{"formula": "near-interfacial O vacancy with incorporated hydrogen and fluorine in the all-amorphous SiO2/InGaZnO4 heterostructure (model no. 2)", "case": "6.6 Å deep in a-InGaZnO4, measured from interface 1", "xc": "HSE06", "remark": "one site in one model; a nearby site is lower; a lower state of another sort isn't counted; a lower structure may be missing; not checked against measurements", "defect passivation energy versus isolated H2 and F2 molecules, negative if exothermic, EF at mid-gap of amorphous InGaZnO4 [eV]": -5.72, "passivation reaction energy (negative if exothermic) from HF (Fermi level at mid-gap of amorphous InGaZnO4) [eV]": -2.82}
{"formula": "O vacancy with added H and F near the interface of amorphous HfO2 on amorphous In2O3", "case": "0.0 Å deep in a-HfO2, measured from interface 1", "xc": "HISS", "remark": "one site in one model; a lower structure may be missing; not checked against measurements", "defect passivation energy versus isolated H2 and F2 molecules, negative if exothermic, EF at mid-gap of amorphous In2O3 [eV]": -6.01, "passivation reaction energy (negative if exothermic) from HF (Fermi level at mid-gap of amorphous In2O3) [eV]": -2.97}